{"compound": "GaN", "system": "B–F defect pair (B_Ga–F_i), charge 0, C1 but nearly Cs symmetry, atom: the defect's B, with 1 F and 3 N as neighbours", "method": "r2SCAN", "largest wavenumber from the one-atom partial Hessian (rest of the lattice frozen) [1/cm]": 954, "Einstein wavenumber along the intermediate principal axis (all other atoms fixed) [1/cm]": 650, "Einstein-oscillator wavenumber ν̃_E for one atom vibrating along its axis of smallest force constant in an otherwise rigid lattice [1/cm]": 632}
{"compound": "InP", "system": "P–P defect pair (P_In–P_In), charge 0, C1 symmetry, atom: the defect's P with the shorter distance to its nearest P, with 3 P as neighbours", "method": "r2SCAN", "remark": "further local modes may be missing", "largest wavenumber from the one-atom partial Hessian (rest of the lattice frozen) [1/cm]": 348, "Einstein wavenumber along the intermediate principal axis (all other atoms fixed) [1/cm]": 301, "Einstein-oscillator wavenumber ν̃_E for one atom vibrating along its axis of smallest force constant in an otherwise rigid lattice [1/cm]": 231}